Relaxed structures from a DFT study of these cases:
- a 2-atom Mo cluster on bare monoclinic WO3(001)
- a single Mo adatom on bare monoclinic WO3(001)
- a 3-atom Mo cluster on bare monoclinic WO3(001)
- a 4-atom Mo cluster on bare monoclinic WO3(001)
- a 5-atom Mo cluster on bare monoclinic WO3(001)
- a 6-atom Mo cluster on bare monoclinic WO3(001)

They can include metastable forms and reference structures, such as a clean host or a free molecule. Learned potentials proposed many of the starting structures, and made any amorphous part.

A slab (Mo5O96W32, net moment 0.5 μB), relaxed in rev-vdW-DF2 with the first 64 atoms held:
133
Lattice="10.4162 0 0 -0.0416 10.4161 0 0 0 34.3" pbc="T T F"
O 4.424 1.112 2
O 9.318 1.441 2.007
O 9.612 6.32 2
O 4.089 6.649 2.007
W 4.149 1.048 3.661
W 9.276 1.123 3.662
O 8.126 4.812 3.746
O 2.88 4.854 3.699
W 4.048 6.331 3.662
W 9.336 6.256 3.661
O 2.897 10.02 3.746
O 8.067 10.062 3.699
O 2.665 2.281 3.782
O 5.56 5.126 3.781
O 7.852 7.489 3.782
O 0.332 10.335 3.781
O 7.857 2.3 4.171
O 0.109 2.528 4.24
O 5.28 2.56 4.194
O 0.368 5.108 4.168
O 2.628 7.508 4.171
O 5.297 7.736 4.24
O 0.051 7.768 4.194
O 5.555 10.316 4.168
W 1.564 3.659 4.407
W 6.673 3.763 4.408
W 6.751 8.867 4.407
W 1.444 8.971 4.408
O 9.296 0.739 5.964
O 3.805 1.02 5.976
O 4.067 5.947 5.964
O 8.992 6.228 5.976
O 1.916 3.687 6.095
O 6.723 4.072 6.104
O 7.103 8.895 6.095
O 1.494 9.28 6.104
W 4.214 0.994 7.665
W 9.344 1.102 7.664
O 0.459 2.131 7.727
O 5.624 2.179 7.666
O 8.207 2.538 7.728
O 0.05 4.708 7.725
W 9.402 6.202 7.665
W 4.115 6.31 7.664
O 5.646 7.339 7.727
O 0.395 7.387 7.666
O 2.978 7.746 7.728
O 5.237 9.916 7.725
O 3.039 2.491 8.233
O 5.211 4.751 8.222
O 2.626 5.152 8.223
O 8.226 7.699 8.233
O -0.018 9.959 8.222
O 7.813 10.36 8.223
W 1.601 3.622 8.293
W 6.707 3.694 8.293
O 7.883 5.107 8.284
W 6.788 8.83 8.293
W 1.478 8.902 8.293
O 2.654 10.315 8.284
O 4.554 1.029 9.857
O 9.432 1.367 9.868
O 9.741 6.237 9.857
O 4.203 6.575 9.868
O 6.75 3.273 10.017
O 1.209 3.613 10.033
O 1.523 8.495 10.018
O 6.412 8.807 10.03
W 4.208 1.023 11.571
W 9.448 0.978 11.567
O 2.675 2.102 11.577
O 3.088 4.696 11.632
W 4.236 6.191 11.574
W 9.396 6.215 11.569
O 8.294 9.885 11.597
O 8.358 4.635 11.655
O 5.763 5.111 11.672
O 7.873 7.29 11.675
O 3.104 9.875 11.732
O 0.512 10.317 11.686
O 7.918 2.03 12.115
O 5.277 2.537 12.115
W 1.587 3.597 12.116
O 2.706 7.282 12.144
O 0.045 7.712 12.082
W 6.772 8.839 12.132
O 5.693 10.358 12.11
O 0.094 2.47 12.19
W 6.852 3.57 12.157
O 0.511 5.114 12.164
O 5.297 7.7 12.182
W 1.594 8.78 12.182
O 3.796 1.063 13.703
O 4.302 5.796 13.699
O 9.45 0.556 13.834
O 9.032 6.142 13.754
O 1.973 3.429 13.918
O 6.983 3.842 13.946
O 7.109 8.906 13.914
O 1.472 9.028 13.961
O 2.606 7.215 15.331
W 4.089 0.917 15.421
W 4.228 6.307 15.368
O 5.176 7.886 15.436
W 9.455 0.842 15.539
O 5.22 2.684 15.464
O 0.449 4.999 15.454
W 9.266 6.189 15.473
O 5.713 0.09 15.756
O 8.064 2.097 15.831
O 0.255 2.293 15.78
W 1.531 3.606 15.88
O 3.197 4.703 15.915
O 5.872 5.406 15.938
O 7.837 7.327 15.902
O 3.075 9.865 15.877
W 6.887 3.602 15.981
W 6.758 8.883 15.959
O 0.05 7.503 16.064
W 1.571 8.654 16.089
O 0.409 10.142 16.236
O 8.255 9.973 16.262
O 3.01 2.097 16.434
O 8.435 4.8 16.359
Mo 5.047 2.735 17.425
O 1.506 3.864 17.703
O 2.143 8.219 17.744
O 6.359 8.644 17.709
Mo 3.394 4.625 17.926
Mo 5.812 5.244 17.967
O 6.759 3.423 18.153
Mo 3.624 6.898 18.503
Mo 5.747 7.347 19.053

A slab (Mo5O96W32, net moment 1.6 μB), relaxed in PBEsol with the first 64 atoms held:
133
Lattice="10.4162 0 0 -0.0416 10.4161 0 0 0 34.3" pbc="T T F"
O 4.424 1.112 2
O 9.318 1.441 2.007
O 9.612 6.32 2
O 4.089 6.649 2.007
W 4.149 1.048 3.661
W 9.276 1.123 3.662
O 8.126 4.812 3.746
O 2.88 4.854 3.699
W 4.048 6.331 3.662
W 9.336 6.256 3.661
O 2.897 10.02 3.746
O 8.067 10.062 3.699
O 2.665 2.281 3.782
O 5.56 5.126 3.781
O 7.852 7.489 3.782
O 0.332 10.335 3.781
O 7.857 2.3 4.171
O 0.109 2.528 4.24
O 5.28 2.56 4.194
O 0.368 5.108 4.168
O 2.628 7.508 4.171
O 5.297 7.736 4.24
O 0.051 7.768 4.194
O 5.555 10.316 4.168
W 1.564 3.659 4.407
W 6.673 3.763 4.408
W 6.751 8.867 4.407
W 1.444 8.971 4.408
O 9.296 0.739 5.964
O 3.805 1.02 5.976
O 4.067 5.947 5.964
O 8.992 6.228 5.976
O 1.916 3.687 6.095
O 6.723 4.072 6.104
O 7.103 8.895 6.095
O 1.494 9.28 6.104
W 4.214 0.994 7.665
W 9.344 1.102 7.664
O 0.459 2.131 7.727
O 5.624 2.179 7.666
O 8.207 2.538 7.728
O 0.05 4.708 7.725
W 9.402 6.202 7.665
W 4.115 6.31 7.664
O 5.646 7.339 7.727
O 0.395 7.387 7.666
O 2.978 7.746 7.728
O 5.237 9.916 7.725
O 3.039 2.491 8.233
O 5.211 4.751 8.222
O 2.626 5.152 8.223
O 8.226 7.699 8.233
O -0.018 9.959 8.222
O 7.813 10.36 8.223
W 1.601 3.622 8.293
W 6.707 3.694 8.293
O 7.883 5.107 8.284
W 6.788 8.83 8.293
W 1.478 8.902 8.293
O 2.654 10.315 8.284
O 4.554 1.029 9.857
O 9.432 1.367 9.868
O 9.741 6.237 9.857
O 4.203 6.575 9.868
O 6.752 3.297 10.039
O 1.243 3.616 10.021
O 1.5 8.502 10.02
O 6.449 8.795 10.039
W 4.198 0.995 11.567
W 9.447 1.019 11.569
O 2.729 2.163 11.621
W 4.196 6.23 11.57
W 9.438 6.216 11.565
O 3.059 9.881 11.602
O 8.254 9.942 11.64
O 3.072 4.745 11.663
O 8.322 4.705 11.696
O 5.707 5.091 11.686
O 7.923 7.323 11.679
O 0.486 10.302 11.714
W 6.811 3.594 12.025
O 7.955 2.112 12.095
O 0.133 2.463 12.139
O 5.323 2.484 12.118
O 0.484 5.127 12.09
O 2.722 7.31 12.101
O 0.075 7.716 12.098
W 1.589 8.808 12.143
W 6.8 8.811 12.117
O 5.658 10.286 12.113
W 1.603 3.617 12.165
O 5.329 7.654 12.175
O 3.718 0.906 13.572
O 9.452 0.647 13.726
O 4.259 5.786 13.799
O 1.808 3.635 13.929
O 6.917 3.96 13.901
O 9.159 6.215 13.86
O 7.181 8.722 13.914
O 1.64 8.998 13.949
O 5.834 2.045 15.074
W 4.367 0.893 15.204
O 5.376 9.82 15.203
W 9.516 0.88 15.426
W 4.241 6.078 15.492
O 3.294 2.551 15.63
W 9.402 6.14 15.563
O 8.438 2.448 15.731
W 6.942 3.525 15.725
O 3.133 7.581 15.704
O 0.567 2.028 15.756
O 0.12 4.7 15.789
O 5.72 7.185 15.811
W 6.847 8.73 15.904
O 0.476 7.27 15.976
W 1.645 8.719 16.025
O 0.147 9.894 15.983
O 2.851 10.322 15.956
O 7.978 10.33 16.032
W 1.644 3.546 16.144
O 5.232 4.533 16.244
O 7.97 5.033 16.177
O 2.766 5.086 16.151
O 8.321 7.611 16.196
Mo 4.389 2.83 17.263
O 6.431 2.695 17.483
O 6.233 9.246 17.55
O 1.928 8.981 17.799
Mo 5.843 0.769 17.869
O 1.094 3.686 17.942
Mo 3.152 0.266 17.995
Mo 2.515 2.575 18.639
Mo 4.544 1.106 19.656

A slab (Mo5O96W32, net moment 1.7 μB), relaxed in rev-vdW-DF2 with the first 64 atoms held:
133
Lattice="10.4162 0 0 -0.0416 10.4161 0 0 0 34.3" pbc="T T F"
O 4.424 1.112 2
O 9.318 1.441 2.007
O 9.612 6.32 2
O 4.089 6.649 2.007
W 4.149 1.048 3.661
W 9.276 1.123 3.662
O 8.126 4.812 3.746
O 2.88 4.854 3.699
W 4.048 6.331 3.662
W 9.336 6.256 3.661
O 2.897 10.02 3.746
O 8.067 10.062 3.699
O 2.665 2.281 3.782
O 5.56 5.126 3.781
O 7.852 7.489 3.782
O 0.332 10.335 3.781
O 7.857 2.3 4.171
O 0.109 2.528 4.24
O 5.28 2.56 4.194
O 0.368 5.108 4.168
O 2.628 7.508 4.171
O 5.297 7.736 4.24
O 0.051 7.768 4.194
O 5.555 10.316 4.168
W 1.564 3.659 4.407
W 6.673 3.763 4.408
W 6.751 8.867 4.407
W 1.444 8.971 4.408
O 9.296 0.739 5.964
O 3.805 1.02 5.976
O 4.067 5.947 5.964
O 8.992 6.228 5.976
O 1.916 3.687 6.095
O 6.723 4.072 6.104
O 7.103 8.895 6.095
O 1.494 9.28 6.104
W 4.214 0.994 7.665
W 9.344 1.102 7.664
O 0.459 2.131 7.727
O 5.624 2.179 7.666
O 8.207 2.538 7.728
O 0.05 4.708 7.725
W 9.402 6.202 7.665
W 4.115 6.31 7.664
O 5.646 7.339 7.727
O 0.395 7.387 7.666
O 2.978 7.746 7.728
O 5.237 9.916 7.725
O 3.039 2.491 8.233
O 5.211 4.751 8.222
O 2.626 5.152 8.223
O 8.226 7.699 8.233
O -0.018 9.959 8.222
O 7.813 10.36 8.223
W 1.601 3.622 8.293
W 6.707 3.694 8.293
O 7.883 5.107 8.284
W 6.788 8.83 8.293
W 1.478 8.902 8.293
O 2.654 10.315 8.284
O 4.554 1.029 9.857
O 9.432 1.367 9.868
O 9.741 6.237 9.857
O 4.203 6.575 9.868
O 6.754 3.266 10.042
O 1.211 3.615 10.022
O 1.501 8.473 10.019
O 6.42 8.794 10.042
W 4.173 0.991 11.565
W 9.461 0.987 11.569
O 2.684 2.117 11.595
O 3.099 4.696 11.632
W 4.209 6.198 11.57
W 9.418 6.213 11.568
O 3.1 9.828 11.604
O 8.281 9.894 11.611
O 8.36 4.652 11.699
O 5.748 5.106 11.67
O 7.881 7.276 11.667
O 0.527 10.315 11.694
W 6.82 3.561 12.041
O 7.926 2.054 12.132
O 5.283 2.507 12.139
O 0.511 5.152 12.121
O 2.694 7.253 12.135
O 0.038 7.737 12.119
W 6.784 8.812 12.132
O 5.682 10.312 12.149
O 0.097 2.473 12.181
W 1.585 3.618 12.178
O 5.298 7.665 12.215
W 1.6 8.776 12.166
O 3.67 0.893 13.592
O 9.47 0.554 13.743
O 4.261 5.702 13.805
O 1.849 3.619 13.935
O 6.92 3.963 13.919
O 9.132 6.198 13.879
O 7.22 8.714 13.92
O 1.642 9.007 13.964
O 5.853 2.003 15.084
W 4.369 0.871 15.207
O 5.358 9.776 15.204
W 9.532 0.84 15.443
W 4.25 6.04 15.496
W 9.415 6.118 15.583
O 8.479 2.44 15.707
O 3.325 2.538 15.682
W 6.965 3.505 15.748
O 3.17 7.577 15.692
O 0.612 1.976 15.754
O 0.113 4.649 15.789
O 5.758 7.135 15.786
W 6.853 8.702 15.925
O 0.516 7.223 15.987
O 2.859 10.319 16.025
W 1.671 8.694 16.08
O 0.145 9.848 16.055
O 7.963 10.335 16.076
W 1.651 3.516 16.185
O 7.973 5.021 16.232
O 2.758 5.079 16.187
O 8.352 7.61 16.231
O 5.238 4.502 16.275
Mo 4.414 2.807 17.336
O 6.481 2.67 17.514
O 6.22 9.191 17.575
Mo 5.873 0.738 17.924
O 1.963 8.902 17.858
O 1.084 3.646 17.98
Mo 3.187 0.234 18.09
Mo 2.532 2.552 18.711
Mo 4.591 1.079 19.748

A slab (Mo6O96W32, net moment 1.9 μB), relaxed in r2SCAN+rVV10 with the first 64 atoms held:
134
Lattice="10.4162 0 0 -0.0416 10.4161 0 0 0 34.3" pbc="T T F"
O 4.424 1.112 2
O 9.318 1.441 2.007
O 9.612 6.32 2
O 4.089 6.649 2.007
W 4.149 1.048 3.661
W 9.276 1.123 3.662
O 8.126 4.812 3.746
O 2.88 4.854 3.699
W 4.048 6.331 3.662
W 9.336 6.256 3.661
O 2.897 10.02 3.746
O 8.067 10.062 3.699
O 2.665 2.281 3.782
O 5.56 5.126 3.781
O 7.852 7.489 3.782
O 0.332 10.335 3.781
O 7.857 2.3 4.171
O 0.109 2.528 4.24
O 5.28 2.56 4.194
O 0.368 5.108 4.168
O 2.628 7.508 4.171
O 5.297 7.736 4.24
O 0.051 7.768 4.194
O 5.555 10.316 4.168
W 1.564 3.659 4.407
W 6.673 3.763 4.408
W 6.751 8.867 4.407
W 1.444 8.971 4.408
O 9.296 0.739 5.964
O 3.805 1.02 5.976
O 4.067 5.947 5.964
O 8.992 6.228 5.976
O 1.916 3.687 6.095
O 6.723 4.072 6.104
O 7.103 8.895 6.095
O 1.494 9.28 6.104
W 4.214 0.994 7.665
W 9.344 1.102 7.664
O 0.459 2.131 7.727
O 5.624 2.179 7.666
O 8.207 2.538 7.728
O 0.05 4.708 7.725
W 9.402 6.202 7.665
W 4.115 6.31 7.664
O 5.646 7.339 7.727
O 0.395 7.387 7.666
O 2.978 7.746 7.728
O 5.237 9.916 7.725
O 3.039 2.491 8.233
O 5.211 4.751 8.222
O 2.626 5.152 8.223
O 8.226 7.699 8.233
O -0.018 9.959 8.222
O 7.813 10.36 8.223
W 1.601 3.622 8.293
W 6.707 3.694 8.293
O 7.883 5.107 8.284
W 6.788 8.83 8.293
W 1.478 8.902 8.293
O 2.654 10.315 8.284
O 4.554 1.029 9.857
O 9.432 1.367 9.868
O 9.741 6.237 9.857
O 4.203 6.575 9.868
O 6.728 3.265 9.986
O 1.242 3.559 10.01
O 1.524 8.464 9.994
O 6.392 8.801 9.989
W 4.242 0.999 11.554
W 9.423 0.983 11.56
O 3.056 4.694 11.604
O 8.284 4.665 11.601
W 4.207 6.199 11.569
W 9.375 6.207 11.576
O 7.909 7.361 11.617
O 3.099 9.888 11.59
O 8.235 9.938 11.606
O 0.469 10.292 11.636
O 2.727 2.096 11.695
O 5.711 5.065 11.702
W 1.605 8.802 12.041
O 7.956 2.095 12.11
O 5.307 2.491 12.106
W 1.602 3.59 12.146
O 0.49 5.052 12.096
O 2.733 7.292 12.114
O 0.119 7.695 12.106
O 5.656 10.312 12.072
O 0.148 2.425 12.212
W 6.827 3.583 12.172
O 5.322 7.635 12.164
W 6.772 8.811 12.179
O 9.031 6.118 13.568
O 4.194 5.715 13.739
O 9.428 0.471 13.796
O 3.958 0.908 13.838
O 1.752 9.265 13.836
O 6.979 8.87 13.919
O 2.013 3.525 13.957
O 6.871 3.766 13.959
O 0.503 7.432 15.045
W 9.469 6.104 15.298
W 4.291 6.042 15.425
W 9.459 0.805 15.477
W 4.243 0.856 15.525
O 0.284 4.696 15.499
O 3.235 7.623 15.477
O 0.565 1.926 15.643
O 8.318 7.71 15.619
O 8.376 2.31 15.711
W 1.746 8.727 15.65
O 5.748 7.145 15.77
O 5.302 9.794 15.806
O 5.739 1.948 15.915
W 1.722 3.38 15.898
O 8.028 5.037 15.919
W 6.855 3.443 16.033
O 5.333 4.579 15.98
O 3.201 2.321 16.18
W 6.799 8.716 16.163
O 2.787 10.185 16.232
O 7.944 10.23 16.176
O 2.782 5.158 16.268
O 0.048 9.765 16.28
Mo 9.758 7.865 17.089
Mo 0.969 5.713 17.32
O 1.392 7.709 17.435
O 1.223 3.573 17.701
O 7.167 3.665 17.792
Mo 8.543 5.289 17.954
O 6.557 8.589 17.954
Mo 7.966 7.366 18.823
Mo 0.121 4.565 19.19
Mo 10.318 6.921 19.384

A slab (Mo6O96W32, net moment 1 μB), relaxed in r2SCAN+rVV10 with the first 64 atoms held:
134
Lattice="10.4162 0 0 -0.0416 10.4161 0 0 0 34.3" pbc="T T F"
O 4.424 1.112 2
O 9.318 1.441 2.007
O 9.612 6.32 2
O 4.089 6.649 2.007
W 4.149 1.048 3.661
W 9.276 1.123 3.662
O 8.126 4.812 3.746
O 2.88 4.854 3.699
W 4.048 6.331 3.662
W 9.336 6.256 3.661
O 2.897 10.02 3.746
O 8.067 10.062 3.699
O 2.665 2.281 3.782
O 5.56 5.126 3.781
O 7.852 7.489 3.782
O 0.332 10.335 3.781
O 7.857 2.3 4.171
O 0.109 2.528 4.24
O 5.28 2.56 4.194
O 0.368 5.108 4.168
O 2.628 7.508 4.171
O 5.297 7.736 4.24
O 0.051 7.768 4.194
O 5.555 10.316 4.168
W 1.564 3.659 4.407
W 6.673 3.763 4.408
W 6.751 8.867 4.407
W 1.444 8.971 4.408
O 9.296 0.739 5.964
O 3.805 1.02 5.976
O 4.067 5.947 5.964
O 8.992 6.228 5.976
O 1.916 3.687 6.095
O 6.723 4.072 6.104
O 7.103 8.895 6.095
O 1.494 9.28 6.104
W 4.214 0.994 7.665
W 9.344 1.102 7.664
O 0.459 2.131 7.727
O 5.624 2.179 7.666
O 8.207 2.538 7.728
O 0.05 4.708 7.725
W 9.402 6.202 7.665
W 4.115 6.31 7.664
O 5.646 7.339 7.727
O 0.395 7.387 7.666
O 2.978 7.746 7.728
O 5.237 9.916 7.725
O 3.039 2.491 8.233
O 5.211 4.751 8.222
O 2.626 5.152 8.223
O 8.226 7.699 8.233
O -0.018 9.959 8.222
O 7.813 10.36 8.223
W 1.601 3.622 8.293
W 6.707 3.694 8.293
O 7.883 5.107 8.284
W 6.788 8.83 8.293
W 1.478 8.902 8.293
O 2.654 10.315 8.284
O 4.554 1.029 9.857
O 9.432 1.367 9.868
O 9.741 6.237 9.857
O 4.203 6.575 9.868
O 6.739 3.301 10
O 1.184 3.574 10.006
O 1.527 8.501 10.016
O 6.403 8.782 10.007
W 9.43 0.937 11.549
O 3.049 4.712 11.491
W 4.212 6.148 11.541
W 4.246 1.044 11.58
O 8.309 4.686 11.65
W 9.397 6.238 11.552
O 7.88 7.328 11.627
O 8.251 9.891 11.577
O 2.727 2.102 11.661
O 5.718 5.082 11.725
O 3.098 9.888 11.729
O 0.496 10.282 11.678
W 1.548 3.603 12.042
O 5.708 10.311 12.046
O 7.938 2.075 12.051
O 5.323 2.514 12.104
O 0.449 5.108 12.071
O 2.706 7.284 12.11
O 0.07 7.707 12.104
W 1.631 8.786 12.122
W 6.736 8.792 12.137
O 0.128 2.429 12.162
W 6.884 3.576 12.193
O 5.282 7.658 12.158
O 9.322 0.589 13.672
O 4.153 5.745 13.704
O 8.93 6.15 13.69
O 4.109 0.904 13.758
O 1.959 3.712 13.778
O 7.002 8.76 13.925
O 1.587 9.052 13.943
O 7.019 3.781 13.966
O 10.369 2.554 15.202
W 9.336 0.828 15.394
O 0.491 5.271 15.425
W 4.178 6.053 15.387
W 9.306 6.164 15.368
W 4.178 0.991 15.528
O 2.611 2.075 15.648
O 2.641 7.173 15.605
O 5.385 2.497 15.717
W 1.509 3.714 15.707
O 5.215 7.608 15.716
O 10.358 7.697 15.76
O 5.735 5.107 15.935
W 1.539 8.618 15.909
O 8.292 9.816 15.932
O 5.674 10.284 15.935
O 7.837 7.124 16.035
W 6.77 8.614 16.016
O 3.121 9.846 15.999
O 3.152 4.704 16.149
O 0.44 10.371 16.052
O 8.091 2.071 16.172
W 6.858 3.644 16.175
O 8.536 4.668 16.262
Mo 10.011 2.855 17.184
Mo 2.42 2.352 17.642
O 1.723 8.722 17.699
Mo 5.074 2.304 17.802
O 1.118 3.976 17.789
O 6.701 8.764 17.796
Mo 0.55 0.863 17.898
Mo 5.558 0.073 18.014
O 6.708 3.631 17.998
Mo 3.214 10.328 18.009

A slab (Mo6O96W32, net moment 1.2 μB), relaxed in r2SCAN+rVV10 with the first 64 atoms held:
134
Lattice="10.4162 0 0 -0.0416 10.4161 0 0 0 34.3" pbc="T T F"
O 4.424 1.112 2
O 9.318 1.441 2.007
O 9.612 6.32 2
O 4.089 6.649 2.007
W 4.149 1.048 3.661
W 9.276 1.123 3.662
O 8.126 4.812 3.746
O 2.88 4.854 3.699
W 4.048 6.331 3.662
W 9.336 6.256 3.661
O 2.897 10.02 3.746
O 8.067 10.062 3.699
O 2.665 2.281 3.782
O 5.56 5.126 3.781
O 7.852 7.489 3.782
O 0.332 10.335 3.781
O 7.857 2.3 4.171
O 0.109 2.528 4.24
O 5.28 2.56 4.194
O 0.368 5.108 4.168
O 2.628 7.508 4.171
O 5.297 7.736 4.24
O 0.051 7.768 4.194
O 5.555 10.316 4.168
W 1.564 3.659 4.407
W 6.673 3.763 4.408
W 6.751 8.867 4.407
W 1.444 8.971 4.408
O 9.296 0.739 5.964
O 3.805 1.02 5.976
O 4.067 5.947 5.964
O 8.992 6.228 5.976
O 1.916 3.687 6.095
O 6.723 4.072 6.104
O 7.103 8.895 6.095
O 1.494 9.28 6.104
W 4.214 0.994 7.665
W 9.344 1.102 7.664
O 0.459 2.131 7.727
O 5.624 2.179 7.666
O 8.207 2.538 7.728
O 0.05 4.708 7.725
W 9.402 6.202 7.665
W 4.115 6.31 7.664
O 5.646 7.339 7.727
O 0.395 7.387 7.666
O 2.978 7.746 7.728
O 5.237 9.916 7.725
O 3.039 2.491 8.233
O 5.211 4.751 8.222
O 2.626 5.152 8.223
O 8.226 7.699 8.233
O -0.018 9.959 8.222
O 7.813 10.36 8.223
W 1.601 3.622 8.293
W 6.707 3.694 8.293
O 7.883 5.107 8.284
W 6.788 8.83 8.293
W 1.478 8.902 8.293
O 2.654 10.315 8.284
O 4.554 1.029 9.857
O 9.432 1.367 9.868
O 9.741 6.237 9.857
O 4.203 6.575 9.868
O 6.736 3.262 10
O 1.241 3.566 10.03
O 1.536 8.452 10.005
O 6.389 8.814 10.002
W 4.221 1.008 11.545
W 9.443 0.965 11.55
O 3.07 4.688 11.605
O 8.298 4.66 11.608
W 4.223 6.181 11.559
W 9.351 6.224 11.57
O 7.891 7.358 11.587
O 3.118 9.879 11.59
O 8.249 9.926 11.607
O 0.491 10.297 11.604
O 2.712 2.085 11.676
O 5.728 5.074 11.677
W 1.615 8.778 12.006
O 7.952 2.072 12.106
O 5.293 2.502 12.093
W 1.578 3.604 12.104
W 6.836 3.557 12.134
O 0.491 5.07 12.1
O 2.731 7.277 12.111
O 0.108 7.707 12.098
W 6.749 8.828 12.148
O 5.665 10.334 12.079
O 0.134 2.429 12.207
O 5.31 7.644 12.161
O 9.02 6.148 13.56
O 4.21 5.7 13.727
O 9.457 0.451 13.778
O 3.956 0.914 13.827
O 1.762 9.272 13.801
O 2.005 3.516 13.929
O 6.864 3.749 13.927
O 6.978 8.864 13.894
O 0.546 7.412 15.003
W 9.488 6.112 15.289
W 4.308 6.039 15.411
O 3.257 7.627 15.444
W 9.474 0.797 15.457
W 4.242 0.854 15.513
O 0.308 4.711 15.472
O 0.581 1.914 15.631
O 8.348 7.733 15.607
W 1.759 8.719 15.605
O 8.396 2.315 15.673
O 5.764 7.142 15.76
O 5.31 9.797 15.782
O 5.751 1.941 15.901
W 1.733 3.383 15.861
O 8.036 5.027 15.873
W 6.869 3.436 15.998
O 5.346 4.569 15.965
W 6.81 8.721 16.126
O 3.226 2.343 16.159
O 2.793 10.193 16.211
O 7.949 10.245 16.151
O 2.799 5.162 16.254
O 0.05 9.746 16.259
Mo 9.774 7.86 17.089
Mo 0.995 5.716 17.314
O 1.402 7.712 17.41
O 1.21 3.57 17.664
O 7.184 3.657 17.757
Mo 8.551 5.291 17.91
O 6.596 8.581 17.919
Mo 7.997 7.365 18.818
Mo 0.094 4.524 19.147
Mo 10.332 6.882 19.384

A slab (Mo6O96W32, net moment 1 μB), relaxed in r2SCAN+rVV10 with the first 64 atoms held:
134
Lattice="10.4162 0 0 -0.0416 10.4161 0 0 0 34.3" pbc="T T F"
O 4.424 1.112 2
O 9.318 1.441 2.007
O 9.612 6.32 2
O 4.089 6.649 2.007
W 4.149 1.048 3.661
W 9.276 1.123 3.662
O 8.126 4.812 3.746
O 2.88 4.854 3.699
W 4.048 6.331 3.662
W 9.336 6.256 3.661
O 2.897 10.02 3.746
O 8.067 10.062 3.699
O 2.665 2.281 3.782
O 5.56 5.126 3.781
O 7.852 7.489 3.782
O 0.332 10.335 3.781
O 7.857 2.3 4.171
O 0.109 2.528 4.24
O 5.28 2.56 4.194
O 0.368 5.108 4.168
O 2.628 7.508 4.171
O 5.297 7.736 4.24
O 0.051 7.768 4.194
O 5.555 10.316 4.168
W 1.564 3.659 4.407
W 6.673 3.763 4.408
W 6.751 8.867 4.407
W 1.444 8.971 4.408
O 9.296 0.739 5.964
O 3.805 1.02 5.976
O 4.067 5.947 5.964
O 8.992 6.228 5.976
O 1.916 3.687 6.095
O 6.723 4.072 6.104
O 7.103 8.895 6.095
O 1.494 9.28 6.104
W 4.214 0.994 7.665
W 9.344 1.102 7.664
O 0.459 2.131 7.727
O 5.624 2.179 7.666
O 8.207 2.538 7.728
O 0.05 4.708 7.725
W 9.402 6.202 7.665
W 4.115 6.31 7.664
O 5.646 7.339 7.727
O 0.395 7.387 7.666
O 2.978 7.746 7.728
O 5.237 9.916 7.725
O 3.039 2.491 8.233
O 5.211 4.751 8.222
O 2.626 5.152 8.223
O 8.226 7.699 8.233
O -0.018 9.959 8.222
O 7.813 10.36 8.223
W 1.601 3.622 8.293
W 6.707 3.694 8.293
O 7.883 5.107 8.284
W 6.788 8.83 8.293
W 1.478 8.902 8.293
O 2.654 10.315 8.284
O 4.554 1.029 9.857
O 9.432 1.367 9.868
O 9.741 6.237 9.857
O 4.203 6.575 9.868
O 6.777 3.228 10.01
O 1.199 3.617 10.003
O 1.511 8.458 9.998
O 6.428 8.788 10.027
W 4.251 6.176 11.55
W 9.388 6.22 11.541
W 4.135 1.01 11.571
W 9.503 0.964 11.552
O 2.688 2.15 11.561
O 3.077 4.714 11.618
O 8.353 4.661 11.59
O 5.74 5.075 11.587
O 3.067 9.856 11.606
O 8.26 9.922 11.614
O 0.51 10.281 11.642
O 7.896 7.301 11.652
W 6.853 3.531 11.977
O 7.961 2.081 12.15
O 5.334 2.506 12.076
W 1.572 3.646 12.142
O 0.479 5.134 12.084
O 2.724 7.26 12.113
O 0.057 7.711 12.084
W 1.618 8.727 12.13
W 6.771 8.837 12.111
O 5.665 10.281 12.115
O 0.122 2.44 12.161
O 5.32 7.632 12.19
O 3.812 0.995 13.552
O 9.484 0.48 13.736
O 6.961 4.1 13.796
O 4.261 5.673 13.771
O 9.128 6.135 13.812
O 1.802 3.659 13.891
O 7.194 8.714 13.906
O 1.617 8.951 13.908
O 5.821 2.156 14.944
W 4.313 0.898 15.283
W 9.581 0.792 15.421
O 8.48 2.427 15.442
O 5.485 9.897 15.415
W 4.292 5.994 15.456
W 9.409 6.091 15.5
O 3.154 2.509 15.645
W 7.003 3.483 15.557
O 5.779 7.112 15.662
O 3.188 7.506 15.656
O 0.563 1.956 15.751
O 0.124 4.615 15.794
O 2.82 10.196 15.847
O 0.525 7.155 15.854
W 6.908 8.635 15.872
W 1.685 8.614 16.006
O 0.139 9.782 15.99
W 1.629 3.544 16.116
O 8.419 7.575 16.148
O 5.304 4.485 16.214
O 2.79 5.036 16.156
O 8.001 4.993 16.16
O 8.003 10.411 16.261
Mo 4.609 2.604 17.114
Mo 6.247 0.539 17.346
O 6.661 2.558 17.346
O 6.386 8.783 17.689
O 1.95 8.808 17.765
Mo 3.395 0.045 17.893
O 1.46 3.361 17.9
Mo 2.829 2.094 18.84
Mo 5.277 9.706 19.154
Mo 5.099 1.634 19.497
